DFT results

When BiSnAu (space group F-43m) is calculated with DFT-PBEsol, the B<sub>0</sub> is 75 GPa.